Relaxed structures from a DFT study of these cases:
- C on O's site with added H near the interface of amorphous HfO2 on amorphous InGaZnO4
- C on O's site near the interface of amorphous HfO2 on amorphous InGaZnO4

They can include metastable forms and reference structures, such as a clean host or a free molecule. Learned potentials proposed many of the starting structures, and made any amorphous part.

A periodic cell (CGa20HHf40In20O159Zn20, charge +1), relaxed in r2SCAN:
261
Lattice="11 0 0 0 11 0 0 0 26.3517" pbc="T T T"
O 7.835 1.143 0.024
O 5.99 8.454 0.098
In 1.786 9.423 0.151
O 5.114 0.071 0.35
Ga 0.759 4.475 0.595
O 3.437 8.21 0.635
Zn 5.206 1.973 0.908
In 9.54 2.185 0.898
O 10.275 5.841 0.959
O 4.238 5.087 1.093
O 0.108 8.335 1.173
O 7.253 5.652 1.583
Zn 6.964 7.657 1.607
O 7.409 9.921 1.589
O 1.694 5.579 1.766
In 4.8 9.573 1.799
O 0.633 2.913 1.873
In 9.475 9.613 1.901
In 1.817 1.207 2.023
O 3.586 2.236 2.032
O 6.691 2.765 1.977
Zn 7.296 0.798 2.094
Zn 5.792 4.532 2.147
O 2.131 10.2 2.072
In 3.453 6.777 2.288
Ga 0.469 6.878 2.37
O 9.388 0.719 2.517
Zn 3.039 4.08 2.465
Ga 8.889 5.602 2.466
O 8.719 7.627 2.499
O 9.208 3.713 2.635
O 5.357 7.507 2.754
O 1.821 7.757 3.26
O 5.76 0.827 3.377
Zn 7.689 3.002 3.623
O 10.433 5.984 3.663
Ga 1.431 9.544 3.702
C 5.284 10.503 3.695
Zn 4.526 2.231 3.778
In 0.108 3.877 3.766
O 4.799 4.189 3.794
O 10.483 9.368 3.862
O 1.234 0.617 4.064
O 2.077 4.109 4.201
H 4.373 10.57 4.304
O 7.813 5.725 4.44
In 10.155 0.477 4.632
In 9.187 7.608 4.638
In 5.879 6.909 4.678
O 3.733 6.605 4.802
Ga 6.725 10.078 4.95
O 10.366 2.606 5.207
O 7.31 8.364 5.201
O 8.198 0.249 5.287
O 2.387 9.498 5.298
O 7.042 2.945 5.367
In 3.633 4.544 5.546
O 3.704 2.035 5.57
Ga 7.346 4.658 5.926
Ga 3.077 7.9 5.945
In 2.11 0.605 6.081
Zn 5.445 1.988 6.276
O 5.743 5.498 6.311
O 9.963 7.494 6.549
O 0.094 10.66 6.468
O 5.987 10.975 6.455
O 4.756 8.337 6.711
Zn 0.446 8.75 6.891
Ga 10.677 3.025 6.972
Ga 7.774 0.843 7.052
O 1.86 7.391 7.216
O 0.127 4.749 7.412
O 8.396 4.825 7.444
Ga 4.872 9.978 7.542
O 1.043 1.879 7.614
O 3.298 4.483 7.58
Ga 9.787 6.049 7.637
O 9.238 2.08 7.721
Zn 5.626 6.865 7.707
O 3.171 10.681 7.724
O 6.523 2.084 7.842
Zn 1.79 5.623 8.071
O 8.518 10.53 8.141
In 10.455 0.344 8.427
O 7.249 7.192 8.707
O 0.628 9.466 8.863
In 7.858 3.357 8.954
O 5.753 10.276 9.116
Zn 2.062 2.231 9.17
Ga 4.24 4.471 9.263
O 4.561 6.367 9.261
In 7.603 9.111 9.291
Ga 2.404 9.957 9.274
O 10.304 6.648 9.356
Zn 5.562 1.297 9.483
O 3.969 2.622 9.546
O 6.142 4.392 10.029
O 3.66 8.831 9.98
O 2.404 5.373 10.092
Ga 10.923 8.301 10.139
O 2.186 0.423 10.3
O 10.155 0.879 10.4
O 7.231 1.888 10.353
O 9.118 3.908 10.559
In 6.362 6.509 10.557
Ga 3.186 7.084 10.551
O 9.3 8.993 10.657
Ga 9.665 5.645 10.786
O 1.371 2.712 10.948
O 1.428 7.864 11.111
O 6.525 8.686 11.135
Ga 4.958 9.775 11.082
O 5.079 0.611 11.324
In 8.398 0.573 11.383
Zn 0.688 0.572 11.575
In 3.42 1.795 11.574
Ga 1.721 4.372 11.621
O 8.208 6.354 11.639
Zn 6.745 3.245 11.733
O 0.032 5.19 11.923
O 4.566 6.692 11.886
O 3.513 3.883 12.117
In 9.88 3.189 12.447
In 8.571 8.377 12.58
O 0.322 9.924 12.592
O 4.226 9.353 12.756
O 7.962 2.112 12.918
Ga 4.472 5.176 12.893
Ga 1.075 8.292 12.986
O 8.141 10.45 13.064
O 10.792 1.517 13.2
O 6.191 4.463 13.157
O 2.678 0.978 13.334
O 10.408 7.444 13.369
O 2.03 6.655 13.482
Zn 5.507 8.173 13.452
O 1.207 3.879 13.585
Zn 7.774 5.726 13.687
O 7.203 7.55 13.859
O 9.41 4.559 13.99
Zn 10.255 10.677 13.951
Hf 0.244 5.679 14.127
Zn 3.303 10.269 14.135
Hf 1.446 2.085 14.449
Hf 7.451 0.953 14.64
O 4.266 5.479 14.72
O 1.855 8.816 14.763
O 5.673 2.238 15.073
Hf 2.996 7.087 15.288
O 4.708 8.178 15.312
Hf 5.687 4.214 15.397
O 8.991 10.875 15.427
O 0.685 0.303 15.533
O 8.453 2.35 15.728
O 7.359 5.176 15.664
O 6.095 10.812 15.72
O 2.895 2.6 15.826
O 0.121 2.804 15.922
O 1.663 5.594 15.87
O 10.212 6.005 15.904
O 3.367 10.687 16.046
Hf 9.189 4.263 16.195
Hf 4.511 1.243 16.491
Hf 10.033 1.167 16.584
Hf 1.302 9.712 16.695
Hf 5.816 9.034 16.752
O 7.499 8.052 16.935
O 10.788 8.258 17.141
O 2.388 7.828 17.155
O 5.388 4.318 17.343
Hf 1.753 3.371 17.433
Hf 0.584 6.404 17.448
O 10.867 4.341 17.661
O 5.064 7.403 17.918
O 10.447 10.599 17.852
O 5.82 1.481 18.014
O 8.299 4.651 17.972
Hf 9.022 8.768 18.135
O 3.443 2.301 18.239
Hf 6.729 6.117 18.154
O 9.316 2.016 18.284
O 2.243 10.255 18.335
O 5.076 9.925 18.513
O 1.009 1.955 18.584
O 2.09 5.147 18.575
O 7.935 10.412 18.576
Hf 3.52 8.498 18.984
Hf 5.173 3.231 19.115
O 8.086 7.207 19.209
Hf 9.793 3.832 19.31
O 10.576 6.131 19.338
Hf 9.62 0.465 19.621
Hf 2.513 0.865 19.625
Hf 6.272 0.269 19.714
O 5.854 5.293 19.736
O 1.647 7.782 19.71
O 9.95 8.859 20.011
O 6.813 2.536 20.109
O 4.519 1.316 20.337
Hf 1.365 5.768 20.385
O 0.449 0.171 20.613
O 8.633 4.845 20.586
O 2.935 9.946 20.613
O 9.666 2.232 20.723
O 4.093 3.888 20.75
O 0.405 4.04 20.731
O 4.236 7.618 20.655
O 8.063 0.212 20.921
Hf 9.245 6.788 20.909
Hf 0.774 9.124 21.04
O 2.212 2.005 21.33
O 5.929 9.966 21.419
Hf 4.636 5.751 21.563
Hf 7.443 3.604 21.669
Hf 0.331 2.233 21.846
O 0.15 7.038 21.79
O 7.842 7.896 21.88
O 2.523 5.955 22.027
Hf 4.128 9.308 22.203
Hf 4.053 2.392 22.25
O 6.455 5.271 22.344
Hf 7.836 9.867 22.41
O 2.043 8.694 22.629
O 9.993 9.566 22.622
O 3.979 0.302 22.779
O 6.089 2.471 22.799
O 8.916 5.778 22.899
O 8.665 2.929 23.13
O 5.032 7.443 23.091
O 4.12 4.34 23.206
O 0.503 0.866 23.479
O 0.37 3.434 23.48
Hf 7.188 6.832 23.52
Hf 1.513 6.968 23.479
O 8.473 0.193 24.008
O 7.096 8.858 24.108
O 3.143 2.203 24.201
Hf 9.69 4.423 24.194
Hf 10.322 10.468 24.394
O 6.088 0.355 24.47
Hf 7.227 2.075 24.507
O 3.883 9.398 24.467
O 0.037 6.072 24.65
Hf 4.085 0.403 24.798
O 2.951 6.41 24.845
O 0.558 8.683 24.914
Hf 1.164 2.101 25.015
O 5.675 5.878 25.078
Hf 4.002 4.346 25.159
Hf 4.549 7.624 25.183
O 8.359 6.617 25.27
O 8.142 3.747 25.403
O 5.437 2.912 25.55
Hf 7.149 10.136 25.782
O 10.617 3.432 25.885
O 2.161 3.779 25.917
Hf 10.092 7.386 25.881
O 9.174 9.342 25.944
O 2.325 0.464 25.979
O 10.8 0.812 26.029
Zn 7.141 5.17 26.109

A periodic cell (CGa20HHf40In20O159Zn20, charge +1), relaxed in r2SCAN:
261
Lattice="11 0 0 0 11 0 0 0 26.3517" pbc="T T T"
O 7.893 1.039 0.032
O 6.033 8.385 0.116
In 1.74 9.237 0.209
O 5.22 0.066 0.405
O 4.439 5.615 0.4
O 3.422 8.152 0.635
Ga 0.822 4.432 0.665
In 9.426 2.304 0.862
O 10.329 5.652 0.896
Zn 5.108 1.974 1.028
O 0.162 8.028 1.157
In 1.558 1.164 1.475
Zn 6.983 7.517 1.619
O 7.592 9.8 1.554
O 7.186 5.448 1.695
In 4.766 9.454 1.697
O 1.841 5.463 1.897
In 9.677 9.612 1.863
O 0.984 10.267 1.94
Zn 7.207 0.609 2.015
O 0.665 2.986 1.972
O 3.394 2.075 2.063
O 6.621 2.448 2.221
In 3.709 6.486 2.194
Ga 8.972 5.573 2.272
O 8.775 7.522 2.365
Ga 0.699 6.836 2.487
O 9.307 0.876 2.652
O 9.169 3.706 2.68
Zn 2.823 3.76 2.805
O 5.394 7.585 2.788
Zn 6.19 4.207 2.884
O 2.035 7.911 3.134
O 4.447 4.73 3.41
O 6.012 0.072 3.611
O 10.479 6.006 3.638
C 4.639 10.516 3.564
Ga 1.369 9.552 3.735
Zn 3.549 1.115 3.808
Zn 8.088 2.398 3.783
In 0.023 3.916 3.816
O 10.391 9.362 3.933
O 1.427 0.563 4.14
H 4.528 9.762 4.354
O 1.92 4.065 4.499
O 7.704 5.959 4.526
In 10.263 0.496 4.63
In 9.127 7.604 4.553
In 5.767 7.129 4.779
O 6.788 3.242 4.969
O 3.654 6.67 4.982
O 7.296 8.611 5.026
Ga 6.958 10.359 4.988
O 10.274 2.626 5.236
O 8.243 0.682 5.304
O 3.65 2.105 5.524
O 2.046 9.356 5.5
In 3.636 4.589 5.558
Ga 7.29 4.765 5.87
Zn 5.476 2.086 5.998
Ga 2.992 7.893 6.134
In 2.047 0.644 6.219
O 5.66 5.527 6.31
O 5.973 0.079 6.382
O 9.945 7.545 6.485
O 0.002 10.782 6.51
O 4.76 8.405 6.702
Zn 0.428 8.807 6.838
Ga 10.656 3.076 6.993
Ga 7.776 1.012 7.148
O 0.092 4.794 7.422
O 8.369 4.882 7.37
O 1.84 7.43 7.475
Ga 4.894 10.065 7.494
O 3.272 4.487 7.614
Ga 9.769 6.114 7.593
O 1.01 1.941 7.673
O 6.487 2.274 7.679
Zn 5.573 6.884 7.722
O 3.177 10.708 7.736
O 9.222 2.184 7.805
Zn 1.757 5.607 8.131
O 8.483 10.592 8.086
In 10.415 0.406 8.484
O 7.211 7.248 8.678
O 0.603 9.552 8.847
In 7.794 3.492 8.931
O 5.766 10.385 9.058
Zn 2.048 2.291 9.216
Ga 4.205 4.516 9.278
O 4.524 6.422 9.267
O 10.264 6.686 9.332
In 7.579 9.168 9.262
Ga 2.39 9.982 9.292
Zn 5.512 1.374 9.43
O 3.958 2.657 9.578
O 6.107 4.466 10.024
O 3.669 8.886 9.996
O 2.412 5.381 10.142
Ga 10.905 8.339 10.085
O 2.171 0.459 10.308
O 7.186 1.951 10.259
O 10.1 0.941 10.446
Ga 3.165 7.128 10.546
O 9.045 3.97 10.568
In 6.338 6.584 10.56
O 9.282 9.039 10.607
Ga 9.645 5.693 10.782
O 1.35 2.741 10.987
O 1.41 7.915 11.069
O 6.508 8.754 11.097
Ga 4.942 9.827 11.106
O 5.096 0.653 11.316
In 8.3 0.636 11.359
Zn 0.665 0.615 11.586
In 3.424 1.815 11.602
O 8.191 6.426 11.618
Zn 6.747 3.316 11.701
Ga 1.719 4.398 11.67
O 0.009 5.208 11.91
O 4.554 6.738 11.885
O 3.513 3.894 12.159
In 9.865 3.214 12.426
In 8.576 8.435 12.553
O 0.287 9.948 12.568
O 4.231 9.401 12.777
O 7.923 2.158 12.878
Ga 4.472 5.218 12.887
Ga 1.061 8.324 12.962
O 8.082 10.493 13.031
O 6.196 4.517 13.143
O 10.77 1.553 13.216
O 2.648 0.993 13.339
O 10.392 7.478 13.348
O 2.015 6.686 13.439
Zn 5.514 8.227 13.477
O 1.187 3.913 13.597
Zn 7.767 5.776 13.697
O 7.214 7.605 13.842
Zn 10.257 10.706 13.949
O 9.39 4.585 13.975
Hf 0.22 5.718 14.118
Zn 3.287 10.298 14.156
Hf 1.427 2.112 14.461
Hf 7.423 0.965 14.618
O 4.259 5.508 14.714
O 1.848 8.847 14.739
O 5.654 2.25 15.05
Hf 2.986 7.121 15.261
O 4.704 8.208 15.311
Hf 5.675 4.228 15.383
O 8.966 10.877 15.396
O 0.668 0.307 15.525
O 8.432 2.355 15.713
O 7.343 5.202 15.669
O 6.088 10.829 15.714
O 2.877 2.61 15.841
O 1.64 5.649 15.823
O 0.099 2.788 15.932
O 10.19 6.019 15.897
O 3.358 10.713 16.063
Hf 9.184 4.267 16.177
Hf 4.514 1.261 16.503
Hf 10.002 1.155 16.572
Hf 1.302 9.726 16.703
Hf 5.825 9.045 16.758
O 7.509 8.071 16.916
O 2.395 7.847 17.132
O 10.794 8.264 17.127
O 5.376 4.269 17.319
Hf 0.587 6.41 17.428
Hf 1.75 3.348 17.466
O 10.872 4.343 17.637
O 10.456 10.604 17.84
O 8.297 4.623 17.95
O 5.076 7.402 17.895
O 5.833 1.458 18.024
Hf 6.733 6.109 18.126
Hf 9.032 8.762 18.13
O 9.323 1.998 18.295
O 3.454 2.272 18.254
O 2.236 10.257 18.348
O 2.103 5.139 18.54
O 5.094 9.912 18.527
O 7.95 10.411 18.578
O 1.014 1.974 18.656
Hf 3.537 8.491 18.988
Hf 5.199 3.21 19.122
O 8.101 7.187 19.177
Hf 9.796 3.816 19.285
O 10.579 6.121 19.31
Hf 9.632 0.446 19.634
Hf 6.29 0.248 19.737
Hf 2.537 0.841 19.662
O 5.822 5.288 19.677
O 1.659 7.764 19.678
O 9.971 8.883 19.991
O 6.821 2.487 20.139
O 4.534 1.263 20.361
Hf 1.381 5.76 20.355
O 8.616 4.806 20.541
O 0.459 0.175 20.624
O 4.256 7.597 20.646
O 2.954 9.914 20.614
O 0.417 4.024 20.69
O 9.617 2.244 20.77
O 4.139 3.822 20.759
O 8.094 0.171 20.94
Hf 9.255 6.735 20.886
Hf 0.801 9.112 21.021
O 2.241 1.981 21.378
O 5.962 9.928 21.454
Hf 4.68 5.705 21.554
Hf 7.535 3.514 21.7
O 0.169 7.021 21.743
Hf 0.343 2.258 21.819
O 7.883 7.864 21.84
O 2.549 5.921 21.971
Hf 4.164 9.206 22.229
Hf 4.106 2.33 22.28
O 6.522 5.19 22.252
Hf 7.853 9.8 22.413
O 2.067 8.676 22.614
O 10.068 9.528 22.623
O 3.99 0.221 22.814
O 6.139 2.407 22.848
O 8.976 5.704 22.84
O 5.094 7.365 23.065
O 4.152 4.276 23.18
O 8.658 2.947 23.298
Hf 1.522 6.937 23.43
O 0.508 0.862 23.466
O 0.378 3.45 23.459
Hf 7.254 6.724 23.517
O 8.536 0.128 24.025
O 7.265 8.746 24.142
O 3.218 2.137 24.281
Hf 9.622 4.485 24.355
Hf 10.393 10.411 24.354
O 6.14 0.277 24.495
O 4.006 9.241 24.483
Hf 7.252 2.013 24.58
O 0.099 6.025 24.636
O 2.956 6.314 24.692
Hf 4.13 0.224 24.819
O 5.918 5.811 24.842
Hf 1.165 2.184 24.895
O 0.589 8.614 24.887
Hf 3.987 4.3 25.144
O 8.496 6.34 25.235
Hf 4.603 7.372 25.254
O 5.523 2.989 25.707
O 8.198 3.611 25.677
Hf 7.247 10.035 25.785
O 10.708 3.428 25.864
Hf 10.132 7.29 25.873
O 2.414 0.234 26.032
O 2.228 3.694 26.015
O 9.311 9.306 25.952
O 10.942 0.936 26.124
Zn 6.767 4.823 26.28

A periodic cell (CGa20HHf40In20O159Zn20, charge +1), relaxed in r2SCAN:
261
Lattice="11 0 0 0 11 0 0 0 26.3517" pbc="T T T"
O 7.939 1.165 0.127
O 6.06 8.447 0.107
In 1.617 9.374 0.265
O 4.372 5.803 0.412
O 4.654 0.258 0.643
Ga 0.845 4.309 0.653
O 3.409 8.427 0.75
Zn 5.147 2.14 0.916
O 10.373 5.64 0.935
In 9.774 1.968 0.954
O 0.191 8.001 1.163
O 7.516 9.905 1.531
O 0.373 10.61 1.466
Zn 6.919 7.409 1.58
In 2.03 1.034 1.684
O 7.177 5.399 1.685
In 5.056 9.595 1.745
O 0.674 2.756 1.895
O 1.827 5.326 1.893
In 9.632 9.545 1.86
Zn 7.281 0.751 2.03
O 3.612 2.392 2.127
In 3.615 6.645 2.147
Ga 8.973 5.498 2.262
O 8.717 7.522 2.338
Ga 0.58 6.663 2.394
O 6.311 2.336 2.571
O 9.175 3.642 2.659
O 9.197 0.888 2.804
O 5.316 7.77 2.804
Zn 2.921 3.939 2.912
Zn 6.237 4.244 2.992
O 1.956 7.611 3.174
O 4.546 4.976 3.513
O 5.593 10.828 3.462
C 2.241 10.953 3.545
Zn 4.643 1.581 3.618
O 10.389 5.915 3.635
In 0.068 3.786 3.746
Ga 1.457 9.201 3.888
O 10.457 9.264 3.943
Zn 8.257 2.422 3.984
H 3.218 10.931 4.05
O 1.343 0.867 4.325
O 7.617 5.972 4.518
In 9.065 7.592 4.548
O 1.905 4.098 4.553
In 10.221 0.347 4.667
In 5.676 7.107 4.777
Ga 6.722 10.363 4.835
O 7.206 8.63 4.953
O 6.855 3.253 5.06
O 10.182 2.602 5.207
O 3.601 6.712 5.17
O 8.145 0.574 5.269
O 3.82 2.138 5.375
In 3.624 4.637 5.621
O 1.917 9.169 5.707
Ga 7.29 4.81 5.916
Zn 5.484 2.204 6.191
O 5.903 0.1 6.336
In 2.074 0.8 6.272
O 5.65 5.523 6.371
Ga 2.975 7.843 6.427
O 9.91 7.534 6.489
O 10.998 10.82 6.551
O 4.754 8.426 6.805
Zn 0.362 8.8 6.915
Ga 10.597 3.083 6.96
Ga 7.742 0.916 7.111
O 0.063 4.783 7.439
O 8.373 4.875 7.402
Ga 4.891 10.105 7.518
Ga 9.759 6.121 7.625
O 1.005 2.021 7.675
O 3.253 4.411 7.658
O 3.167 10.764 7.727
O 9.192 2.149 7.771
O 6.512 2.205 7.765
Zn 5.62 6.905 7.753
O 1.844 7.382 7.774
O 8.485 10.555 8.092
Zn 1.718 5.511 8.226
In 10.392 0.422 8.499
O 7.255 7.226 8.707
O 0.58 9.573 8.868
In 7.823 3.456 8.956
O 5.788 10.401 9.063
Zn 2.033 2.325 9.245
Ga 4.222 4.503 9.309
O 4.533 6.409 9.266
In 7.583 9.154 9.29
Ga 2.375 9.994 9.284
O 10.264 6.688 9.355
Zn 5.526 1.364 9.49
O 3.965 2.642 9.606
O 6.12 4.451 10.03
O 3.669 8.902 9.971
Ga 10.914 8.338 10.105
O 2.441 5.347 10.182
O 2.165 0.472 10.297
O 7.199 1.948 10.309
O 10.106 0.959 10.456
Ga 3.163 7.128 10.508
O 9.072 3.963 10.574
In 6.347 6.563 10.581
O 9.286 9.039 10.631
Ga 9.652 5.69 10.803
O 1.347 2.746 11.014
O 1.425 7.907 11.072
O 6.492 8.733 11.099
Ga 4.932 9.81 11.116
O 5.095 0.631 11.346
In 8.321 0.623 11.386
Zn 0.675 0.609 11.595
In 3.428 1.806 11.614
O 8.199 6.418 11.638
Zn 6.763 3.306 11.733
Ga 1.735 4.394 11.715
O 0.019 5.211 11.924
O 4.552 6.726 11.874
O 3.524 3.868 12.204
In 9.89 3.207 12.436
In 8.59 8.427 12.578
O 0.29 9.928 12.553
O 4.211 9.367 12.772
O 7.949 2.15 12.897
Ga 4.479 5.217 12.892
Ga 1.079 8.309 12.964
O 8.048 10.473 13.034
O 6.206 4.52 13.148
O 10.784 1.537 13.218
O 2.643 0.966 13.329
O 2.023 6.664 13.443
O 10.404 7.476 13.363
Zn 5.515 8.213 13.472
O 1.186 3.904 13.607
Zn 7.779 5.771 13.716
O 7.215 7.598 13.852
O 9.399 4.578 13.982
Zn 10.3 10.688 13.959
Hf 0.223 5.712 14.132
Zn 3.299 10.284 14.16
Hf 1.448 2.1 14.465
Hf 7.435 0.95 14.617
O 4.275 5.506 14.72
O 1.856 8.834 14.731
O 5.667 2.241 15.048
Hf 2.996 7.11 15.262
O 4.708 8.207 15.307
Hf 5.684 4.218 15.387
O 8.986 10.859 15.377
O 0.69 0.299 15.505
O 8.446 2.341 15.705
O 7.354 5.188 15.678
O 6.099 10.818 15.712
O 2.901 2.607 15.83
O 1.651 5.633 15.827
O 0.115 2.783 15.923
O 10.196 6.004 15.909
O 3.363 10.716 16.055
Hf 9.197 4.248 16.187
Hf 4.536 1.25 16.503
Hf 10.02 1.145 16.551
Hf 5.846 9.028 16.749
Hf 1.313 9.716 16.697
O 7.517 8.022 16.899
O 2.408 7.835 17.125
O 10.811 8.246 17.105
O 5.389 4.276 17.321
Hf 0.604 6.401 17.435
Hf 1.775 3.348 17.458
O 10.89 4.327 17.642
O 10.485 10.586 17.798
O 5.091 7.396 17.89
O 5.869 1.469 18.014
O 8.309 4.597 17.958
Hf 6.748 6.094 18.111
Hf 9.042 8.736 18.098
O 3.485 2.271 18.243
O 9.334 1.97 18.265
O 2.253 10.238 18.337
O 2.122 5.135 18.543
O 5.1 9.916 18.495
O 7.957 10.382 18.521
O 1.043 1.961 18.626
Hf 3.554 8.483 18.978
Hf 5.224 3.213 19.128
O 8.121 7.169 19.168
Hf 9.817 3.773 19.282
O 10.591 6.119 19.305
Hf 9.661 0.405 19.598
Hf 2.574 0.833 19.639
Hf 6.307 0.24 19.703
O 5.849 5.288 19.68
O 1.67 7.756 19.662
O 9.979 8.906 19.943
O 6.843 2.502 20.153
O 4.573 1.263 20.346
Hf 1.387 5.747 20.355
O 0.511 0.159 20.561
O 8.652 4.773 20.555
O 4.266 7.589 20.632
O 2.995 9.917 20.595
O 9.69 2.182 20.705
O 0.436 4.011 20.678
O 4.169 3.827 20.767
O 8.097 0.161 20.883
Hf 9.256 6.702 20.877
Hf 0.811 9.115 20.979
O 2.294 1.978 21.339
O 5.976 9.91 21.407
Hf 4.68 5.718 21.552
Hf 7.528 3.526 21.718
O 0.158 7.023 21.733
Hf 0.388 2.199 21.784
O 7.878 7.818 21.831
O 2.547 5.934 21.973
Hf 4.176 9.226 22.223
Hf 4.136 2.323 22.287
O 6.51 5.197 22.277
Hf 7.882 9.766 22.334
O 10.025 9.564 22.509
O 2.06 8.7 22.58
O 4.087 0.226 22.825
O 6.171 2.392 22.901
O 8.95 5.677 22.865
O 5.06 7.398 23.07
O 8.754 2.833 23.179
O 4.156 4.299 23.183
O 0.639 0.782 23.335
O 0.401 3.395 23.427
Hf 1.512 6.973 23.415
Hf 7.236 6.729 23.54
O 8.444 0.082 24.014
O 7.191 8.781 24.079
O 3.259 2.135 24.238
Hf 9.696 4.402 24.254
Hf 10.419 10.417 24.281
O 3.933 9.283 24.49
Hf 7.346 2.019 24.572
O 0.09 6.016 24.596
O 2.938 6.37 24.696
O 6.068 0.368 24.849
Hf 4.053 0.26 24.856
Hf 1.159 2.109 24.878
O 5.861 5.893 24.867
O 0.586 8.637 24.86
Hf 3.973 4.395 25.128
O 8.45 6.486 25.278
Hf 4.556 7.464 25.274
O 8.137 3.738 25.394
O 10.655 0.934 25.646
O 5.555 3.167 25.728
Hf 7.366 10.007 25.717
O 2.222 0.416 25.934
O 10.683 3.394 25.879
O 2.233 3.688 25.934
Hf 10.157 7.277 25.852
O 9.31 9.267 25.894
Zn 6.81 4.864 26.212
